DFT results

| Compound | Symmetry | System | Method | Remark | Isotropic ¹¹⁹Sn hyperfine coupling a [MHz] | Axial ¹¹⁹Sn hyperfine coupling b (A∥ = a + 2b) [MHz] |
|---|---|---|---|---|---|---|
| rutile SnO2 | P42/mnm, tetragonal | N_O-In_Sn pair, charge +3, spin 1/2, about C1 symmetry, nucleus: Sn with 6 O at 2.00 to 2.24 Å, 3.16 Å from the atom with the most spin | r²SCAN on HSE06 geometries | the isotropic part lacks core polarization | -264 | -17.3 |